Computed values

Formula & Symmetry & Theory & Result \\
\hline
NpRh$_2$Si$_2$ & I4/mmm & r²SCAN & density of states at the Fermi level with spin-orbit coupling 0.59 per eV per atom \\
MgPd$_2$Sr$_2$Zn & Ibam & r²SCAN & Mg quadrupolar coupling magnitude 1.47 MHz; maximum magnesium nuclear quadrupole resonance (NQR) frequency 0.399 MHz; EFG tensor eigenvalue V$_{zz}$ for Pd -4.17 ×10²¹ V/m²; EFG asymmetry (Pd) 0.46; Pd quadrupolar coupling magnitude 66.5 MHz; maximum palladium nuclear quadrupole resonance (NQR) frequency 19.2 MHz \\
Rb$_3$Sc$_2$Te$_6$Th & C2/m & r²SCAN+rVV10 & density of states at the Fermi level with spin-orbit coupling 0.49 per eV per atom \\
Cu$_3$LaNi$_2$ & P6/mmm & r²SCAN & average La Bader charge 1.42 e; average Ni Bader charge -0.34 e; average Cu Bader charge -0.25 e \\
C$_{14}$H$_{17}$IO$_3$ & P$\bar{1}$ & r²SCAN+rVV10 shifted to the HSE06 gap & static index of refraction (electronic only) 1.72; high-frequency dielectric constant 2.97; index of refraction at 589 nm 1.76; long-wavelength birefringence 0.083; birefringence at a wavelength of 589 nm 0.087; V$_d$ 30 \\
Ba$_2$LiNpO$_6$ & C2/m & r²SCAN & E_above_hull 0.0 meV atom⁻¹; cohesive energy 5.65 eV atom⁻¹; density 6.94 g/cm^3; DFT+SOC formation energy -2.985 eV atom⁻¹ \\
C$_{25}$H$_{32}$N$_2$O$_7$ & P1 & r²SCAN+rVV10 & modulus of rigidity 4.7 GPa; Young's modulus of elasticity 12.2 GPa; Poisson's ratio 0.29; density 1.36 g/cm^3; bulk modulus (K) 8.4 GPa; universal anisotropy factor A$_U$ 2.6 \\
CPTi$_2$ & P6$_3$/mmc & r²SCAN & avg. Im ε$_{inter}$ for λ from 800 to 2500 nm 16 \\